| compound | symmetry | case | theory | remark | result |
|---|---|---|---|---|---|
| m-ZrO2 | - | F_O-Ga_Zr associate, charge-state-specific ground-state geometry | HSE | not checked against measurements | (-2/0) level relative to the valence band maximum 5.04 eV; pressure derivative of the (0/-2) level position above the valence-band maximum 42 meV/GPa; pressure coefficient of the energy separation from the (0/-2) level up to the CBM -46 meV/GPa |
| 4H-SiC | - | C_Si-Ga_Si associate, 4H polytype, charge -1, Cs symmetry, local vibrational mode: the 3rd highest of 4, in a phonon gap | HSE06 at r²SCAN's lattice | its lab check passed, but had no case like this | harmonic vibrational wavenumber 711 cm^-1 |
| non-crystalline Ga-Zn oxide of metal composition Ga:Zn = 2:1 | - | O atom (bonded to 3 Ga; 3.92 Å from the defect) at interstitial H (charge -1; as a hydroxyl; nearest metals Ga at 2.4 Å, Zn at 2.7 Å, Ga at 2.7 Å, Ga at 3.0 Å and Zn at 3.1 Å) | r²SCAN | such values missed their lab check; a learned potential made the glass; metals trap two of the electrons | C_Q(¹⁷O) 5.85 MHz; asymmetry parameter of the nuclear quadrupole interaction 0.32 |
| α-Al2O3 | R-3c | Hf on Al's site next to Zr on Al's site, charge +1, spin 1/2, about C3 symmetry, nucleus: O with 3 Al at 1.85 to 2.01 Å and 1 Hf at 2.00 Å, 4.04 Å from the atom with the most spin, mean of 3 alike | r²SCAN on HSE06 geometries | the sign means little, as η is near 1 | nuclear quadrupole coupling constant of ¹⁷O 2.28 MHz |
| cubic Y2O3 | Ia-3, cubic | N_O-N_O associate, charge +3, C1 symmetry, local vibrational mode: the only one, mainly a stretch of N-N | PBEsol at r²SCAN's lattice | its lab check passed, but had no case like this | harmonic vibrational wavenumber 1833 cm^-1 |
| α-cristobalite SiO2(101) slab terminated by 2.4 Me3SiO and 2.4 OH groups per nm² of surface | - | S atom (in Cl2OS; bonded to O and 2 Cl, and to C of the surface) of reacted SOCl2 (turned into CH3Cl2OS (with CH3 from the slab, on Si)), adsorbate coverage of 0.61 per nm² | r²SCAN ΔSCF on r²SCAN+rVV10 geometries | not checked against measurements; one of several forms of this termination; other products may be lower; less sure, as electrons probably drifted into a level that the hole pulls down | ΔE_b(S 2p3/2) relative to the S site with bonds to O and 2 Cl in an isolated SOCl2 molecule -2.69 eV; ΔBE_final(S 2p3/2) vs. S bonded to O and 2 Cl in gas-phase SOCl2 -1.48 eV |
| non-crystalline In-Ga oxide of metal composition In:Ga = 1:2 | - | In atom (with a share of the trapped electrons; neighbours O at 2.11, 2.13, 2.15, 2.56 and 2.64 Å; nearest metal Ga at 2.71 Å; 1.66 Å from the defect) at an O vacancy (charge 0; the missing O was bonded to 1 In and 2 Ga; nearest metals Ga at 1.6 Å, In at 1.7 Å, Ga at 1.9 Å, Ga at 3.0 Å and Ga at 3.4 Å) | HSE06 on r²SCAN geometries | such values missed their lab check, which had only other elements; a learned potential made the glass | C_Q (e²qQ/h) of ¹¹⁵In 225 MHz; asymmetry parameter of the nuclear quadrupole interaction 0.79 |
| amorphous In-Ga-Zn oxide (In:Ga:Zn = 2:1:2) | - | In atom (bonded to 4 O at 2.00 to 2.10 Å) (the higher in coupling of 2 such), defect-free, quenched sample 6 | r²SCAN | such values missed their lab check, which had only other elements; a learned potential made the glass | C_Q (e²qQ/h) of ¹¹⁵In 243 MHz; asymmetry parameter of the nuclear quadrupole interaction 0.53 |